First-principles data

the aqueous equilibrium [HfF3(OH)(H2O)2] ⇌ [HfF3(OH)2(H2O)]⁻ + H⁺ was studied in DLPNO-CCSD(T)/CBS//B3LYP-D4 plus ωB97M-V/SMD solvation with no outer waters and a literature proton hydration energy (remark: the same calculation in ωB97M-V/SMD missed its lab check; the method's mean absolute error on like measurements is 4.4 log units), where its acidity constant pK_a at 25 °C equals 6.3.

Within PBE0-D3(BJ)/SMD//B3LYP-D4 with no outer waters and a literature proton hydration energy, the acid dissociation [Co(OH)$_3$(H$_2$O)]⁻ ⇌ [Co(OH)$_4$]²⁻ + H⁺ in aqueous solution (remark: the same calculation in ωB97M-V/SMD missed its lab check; the method's mean absolute error on like measurements is 4.1 log units) is found to have an acidity constant pK_a at 25 °C of 18.5.

the acid dissociation C$_4$H$_5$O$_5$⁻ ⇌ C$_4$H$_4$O$_5$²⁻ + H⁺ in aqueous solution (ligand, in any protonation state: L-malate) was studied in r2SCAN-D4/SMD//B3LYP-D4 with 12 explicit outer waters (remark: the method's mean absolute error on like measurements is 2.0 log units), where its acidity constant pK_a at 25 °C equals 2.2.

the reaction [Cu(C$_2$H$_6$O$_7$P$_2$)(H$_2$O)$_3$] + H$_2$O ⇌ [Cu(C$_2$H$_5$O$_7$P$_2$)(H$_2$O)$_4$]⁻ + H⁺ in aqueous solution (ligand, in any protonation state: 1-hydroxyethane-1,1-diphosphonate) was studied in PBE0-D3(BJ)/SMD//B3LYP-D4 with no outer waters and a literature proton hydration energy (remark: the same calculation in ωB97M-V/SMD missed its lab check; the method's mean absolute error on like measurements is 4.1 log units), where its acidity constant pK_a at 25 °C equals 9.4.